Simulation summary

[PBEsol ΔSCF on r2SCAN+rVV10 geometries] clean m-ZrO2(-111), Br atom (bonded to 2 Zr of the surface) of reacted Br2 (split into Br (on Zr) and Br (on O and Zr)), coverage 0.75 × 10¹⁴ cm⁻² (remark: its lab check passed, but had no case like this; other products may be lower): Br 3d5/2 core-level binding energy (CLBE, from the surface's pre-adsorption vacuum level, aligned to one measured peak) = 73.58 eV
[r2SCAN ΔSCF on r2SCAN+rVV10 geometries] hydroxylated (001) face of anatase-phase TiO2 bearing 4.7 terminal OH groups per square nanometer, Br atom (no bond to the surface; accepting 2 H bonds from O) of reacted HBr (split into Br (with no bond to the surface) and H (on O)), coverage 0.78 × 10¹⁴ cm⁻² (remark: its lab check passed, but had no case like this; the real surface's full reconstruction is left out; other products may be lower): Br 3d5/2 core-level binding energy (CLBE, from the surface's pre-adsorption vacuum level, aligned to one measured peak) = 72.83 eV
[HSE06 ΔSCF on r2SCAN+rVV10 geometries] (1-102) face of alpha-phase Al2O3, hydroxylated to 4.1 terminally bound and 4.1 bridge-bonded OH per nm², Br atom (bonded to Al of the surface; accepting an H bond from O) of reacted HBr (split into Br (on Al) and H (on O)), coverage 0.82 × 10¹⁴ cm⁻² (remark: its lab check passed, but had no case like this; other products may be lower): Br 3d5/2 core-level binding energy (CLBE, from the surface's pre-adsorption vacuum level, aligned to one measured peak) = 73.70 eV
[r2SCAN ΔSCF on r2SCAN+rVV10 geometries] α-cristobalite SiO2(101) with 4.9 single silanols per nm², Br atom (bonded to In; accepting an H bond from O; one of 3 alike) of intact adsorbed InBr3, coverage 0.61 per nm² (remark: its lab check passed, but had no case like this): Br 3d5/2 core-level binding energy (CLBE, from the surface's pre-adsorption vacuum level, aligned to one measured peak) = 75.13 eV
[RPBE ΔSCF on r2SCAN+rVV10 geometries] (2×2)-O_hcp/Ru(0001) at θ_O = 0.25, Br atom (bonded to Ti) of intact adsorbed TiBr4, coverage 0.99 × 10¹⁴ cm⁻² (remark: its lab check passed, but had no case like this; partly dissociated, with a bond stretched by over 18%; at best metastable, as a reacted form is lower; a bond of the surface opens): Br 3d5/2 core-level binding energy relative to E_F (calibrated against one experimental peak) = 68.40 eV
[PBEsol ΔSCF on r2SCAN+rVV10 geometries] (OH + H)/Si(100)-(2×1) (one pair per dimer, all OH on one side of the row), Br atom (bonded to Ti; one of 4 alike) of intact adsorbed TiBr4, coverage 0.85 × 10¹⁴ cm⁻² (remark: its lab check passed, but had no case like this; the surface is metastable, as it has a lower form; less sure, as electrons probably drifted into a level that the hole pulls down): Br 3d5/2 core-level binding energy (CLBE, from the surface's pre-adsorption vacuum level, aligned to one measured peak) = 73.74 eV